Calculated properties

formula, space group, case, functional, result
Ge3Si5, R3m, "P-for-Si substitution (site 2 of 5), on 1 of 20 sublattice sites", SevenNet-l3i5 (machine-learned potential), ΔE_sub 0.3 eV
TiGa3, -, "(100) film, about 8 Å thick, with Ge for the outermost Ga", GGA-PBEsol, D(E) averaged from about 0.2 eV below to about 0.2 eV above EF 0.475 states/eV per atom